Simulation summary

[PBEsol] MnS (R-3m), neutral S vacancy, 28-atom cell, S-rich: E_f = 2.91 eV
[PBE+D3] InGaAlP3 (P3m1), neutral Ga vacancy (site 1 of 2), 36-atom cell, from the pure elements (remark: doubtful: it includes the strain energy of another functional's geometry): E_f = 4.45 eV
[PBEsol] trigonal ScGe2SbTe5 (P3m1), point defect Vac_Sb⁰, 36-atom cell, from the pure elements (remark: doubtful: it includes the strain energy of another functional's geometry): E_f = 1.22 eV
[PBEsol] hexagonal lanthanum trichloride, point defect Vac_La⁰, 24-atom cell, La-rich: E_f = 12.90 eV
[PBE] rhombohedral ordered W0.5Mo0.5S2 (R3m), point defect Vac_W⁰, 24-atom cell, from the pure elements (remark: doubtful: it includes the strain energy of another functional's geometry): E_f = 6.19 eV
[MACE-MPA-0 (machine-learned potential)] Pb3Cd2S3Te2 (Cm), neutral Pb-on-Cd antisite (next to 6 Te), 30-atom cell, from the pure elements: E_f = 0.06 eV
[AM05] monoclinic zinc metasilicate (C2/m), point defect Vac_Si⁰, 30-atom cell, from the pure elements (remark: doubtful: it includes the strain energy of another functional's geometry): E_f = 13.29 eV
[LDA] Ge2SiC (P3m1), neutral Si-on-Ge antisite (next to 3 C and 1 Si), 36-atom cell, from the pure elements (remark: doubtful: it includes the strain energy of another functional's geometry): E_f = -0.30 eV
[PBEsol] tetragonal CaFe2PAs (I4mm), point defect Vac_P⁰, 25-atom cell, from the pure elements: E_f = 4.60 eV
[PBEsol+D3(BJ)] trigonal Ca3Ag3P2As (P31m), point defect Vac_Ag⁰, 27-atom cell, from the pure elements (remark: doubtful: it includes the strain energy of another functional's geometry): E_f = 1.09 eV
[r2SCAN] rocksalt columbium carbide, point defect Vac_C⁰, 32-atom cell, Nb-rich: E_f = -0.98 eV
[WC] tetragonal LaZnPO (P4/nmm), point defect Vac_O⁰, under -2.4% of biaxial strain in the (001) plane (on the ordered crystal's own axes), 32-atom cell, from the pure elements (remark: doubtful: it includes the strain energy of another functional's geometry): E_f = 6.30 eV
[MACE-MPA-0+D3(BJ) (machine-learned potential)] alpha-gallium sesquioxide, point defect Vac_Ga⁰, 40-atom cell, Ga-rich: E_f = 9.53 eV
[PBEsol] NiAs-type SnCu, point defect Vac_Cu⁰, 32-atom cell, Cu-rich: E_f = 0.51 eV
[r2SCAN] GeSi2C2Sn (P3m1), neutral Sn vacancy, 24-atom cell, from the pure elements: E_f = 3.79 eV
[PET-OMat-S (machine-learned potential)] trigonal indium gallium aluminum nitride (In3GaAl2N6) (P3m1), point defect H_i⁰, 36-atom cell, from the pure elements: E_f = 1.13 eV
[r²SCAN+SOC] ordered Sb2S1.5Te1.5, point defect Vac_Sb⁰ (next to 5 S and 1 Te) in a sheet, 20-atom cell, from the pure elements (remark: doubtful: it includes the strain energy of another functional's geometry): E_f = 1.15 eV
[r2SCAN] rhombohedral TaNbCN (R3m), point defect O_i⁰, 28-atom cell, from the pure elements: E_f = 0.50 eV
[PBE] monoclinic ordered MgSi0.5Ge0.5O3 (Cm), point defect Vac_O⁰ (site 6 of 6), 30-atom cell, from the pure elements (remark: doubtful: it includes the strain energy of another functional's geometry): E_f = 5.47 eV
[SevenNet-0 (machine-learned potential)] KBBF (KBe2BO3F2) (R32), point defect Vac_K⁰, 36-atom cell, from the pure elements: E_f = 4.64 eV
[PBE] rhombohedral ordered Ga0.75Al0.25P0.5As0.5 (R3m), point defect P_i⁰, 32-atom cell, from the pure elements: E_f = 3.18 eV
[r²SCAN+D3(BJ)] triclinic BiSb5Te9 (P1), point defect Vac_Te⁰ (site 4 of 9), 30-atom cell, from the pure elements: E_f = 1.55 eV
[PBEsol] hexagonal potassium molybdenum silver carbide (KMo2AgC2) (P-6m2), point defect Vac_Ag⁰, 24-atom cell, from the pure elements: E_f = 1.65 eV
[PBEsol] rhombohedral ordered AlP0.5As0.5 (R3m), point defect Vac_Al⁰ (next to 1 As and 3 P), under -1% of biaxial strain in the (0001) plane ({111} on the underlying cubic axes), 28-atom cell, from the pure elements: E_f = 4.85 eV
[LDA] monoclinic ordered Si0.5Ge0.5 (C2/m), point defect Ge_Si⁰ (site 1 of 3), 36-atom cell, Si-rich (remark: doubtful: it includes the strain energy of another functional's geometry): E_f = -0.08 eV
[PET-MAD-S 1.6 (machine-learned potential)] orthorhombic ordered Ga0.5Al0.5As (C222), point defect Cu_i⁰, 24-atom cell, from the pure elements: E_f = 1.37 eV
[MACE-MPA-0 (machine-learned potential)] MgZnTe2 (P3m1), neutral Te vacancy (next to 4 Zn), 32-atom cell, from the pure elements: E_f = 2.96 eV
[LDA] triclinic titanium niobium vanadium oxide (Ti2NbVO8) (P1), point defect Nb_Ti⁰ (site 2 of 2), 36-atom cell, from the pure elements: E_f = 1.23 eV
[SevenNet-0 (machine-learned potential)] Ba2TiNbO6 (P4/mmm), neutral H interstitial, 30-atom cell, from the pure elements: E_f = 1.04 eV
[LDA] monoclinic ordered Ge0.1Si0.9 (Cm), point defect Vac_Si⁰ (site 5 of 9), 30-atom cell, Si-rich (remark: doubtful: it includes the strain energy of another functional's geometry): E_f = 3.73 eV
[r²SCAN+rVV10] trigonal hafnium zirconium nitride (HfZr2N3) (P-3m1), point defect Vac_N⁰ (site 2 of 4), 36-atom cell, from the pure elements (remark: doubtful: it includes the strain energy of another functional's geometry): E_f = 3.87 eV
[PW91] rhombohedral ordered Hf0.75Zr0.25C (R-3m), point defect Vac_Hf⁰ (site 1 of 2), 32-atom cell, from the pure elements (remark: doubtful: it includes the strain energy of another functional's geometry): E_f = 9.46 eV